r²SCAN+rVV10 predicts that a full inhibitor layer of iodoethane (bound by EtI → C2H5* + I*) on non-crystalline HfO2 with 6.7 surface OH groups per square nanometer (1.19 nm² slab cell, inhibitor loading 1.7 molecules/nm²) (remark: one patch of a glass that a learned potential made) has a maximum gap diameter in the layer after loss of its most weakly bound molecule of 6.7 Å, a fractional coverage based on van der Waals radii of 0.51, a diameter of the largest gap in the layer of 4.7 Å and an average elevation of the molecules' outermost atoms above the surface of 1.7 Å.
r²SCAN ΔSCF on r²SCAN+rVV10 geometries predicts that an O atom (in C9H17N2O3Zr; bonded to 2 O) of the adsorbed product of the step O-Zr(C5H5)(NMe2)2* + O3 → O-Zr(C5H5)(NMe2)(NMeCH2-OOOH)* (earlier: ZrCp(NMe2)3 binds at O-H and loses NMe2 as HNMe2) on α-cristobalite SiO2(101) with 4.9 single silanols per nm² (coverage 0.61 per nm²) (remark: its lab check passed, but had no case like this; the product may have lower forms) has an initial-state term of ΔEB(O 1s) relative to the substrate line of 3.11 eV.
ωB97M-V without VV10//ωB97X-D3(BJ) gives gaseous SbO2F (name: fluorodioxoantimony) (remark: not checked against measurements) an average static electronic dipole polarizability of 6.35 Å3.
optB88-vdW//rev-vdW-DF2 gives the reaction BBB* → B2* + B* on Mo(110) (remark: the same calculation in rev-vdW-DF2 missed its lab check; a much lower path may exist) an activation energy from the adsorbed reactant of 1.27 eV.
rev-vdW-DF2//r²SCAN+rVV10 gives the reaction Cl* + H* → HCl(g) (recombinative desorption) at the two atoms of one dimer (Si-Cl and Si-H) on otherwise clean Si(001)-2×1 with an in-plane strain of −3.0% (cell cross-section 2.22 nm² parallel to the surface) (remark: r2SCAN+rVV10 missed its lab check on barriers; no saddle was found) a forward activation energy of 2.59 eV.
rev-vdW-DF2 gives H2* on Ru(0001) at an EtCp precoverage of 1.3 nm⁻² (1.59 nm² of surface per periodic cell) (remark: this method missed its lab check on clean surfaces; an adsorbed state may be short-lived) an Ead (negative = bound) of -0.49 eV.
DFT (r2SCAN) gives oxygen vacancy in amorphous InGaZnO4 (N = 168 atoms, sample 6) (remark: a learned potential made the glass; not checked against measurements) an average site energy over all O sites, referenced to the lowest-energy configuration found, q = +2, local relaxation only of 1.38 eV and a σE over all O sites (q = +2, each only locally relaxed) of 0.75 eV.
r²SCAN + a Boltzmann size-effect model gives tetragonal PSn ((001) single crystal, transport along [100], fully diffuse surface scattering (p = 0)) (remark: not checked against measurements; its bulk resistivity comes from a calculation that missed its lab check) a thin-film resistivity at 295 K and 5 nm thickness of 9.37 μΩ-cm, a thin-film resistivity at 295 K and 10 nm thickness of 7.64 μΩ-cm and a thin-film resistivity at 295 K and 20 nm thickness of 6.76 μΩ-cm.